GaMe3 adsorbed on bare Ta(110), adsorbed as the whole molecule, 0.81 per square nanometre by r2SCAN+rVV10 (remark: at best metastable, as a reacted form is lower in r2SCAN+rVV10) => shortest adsorbate–surface Ga–Ta distance 2.75 Å, shortest adsorbate–surface C–Ta distance 2.35 Å, shortest adsorbate–surface H–Ta distance 2.11 Å, maximum change in Ga–C bond length upon adsorption 0.203 Å, maximum change in C–H bond length upon adsorption 0.049 Å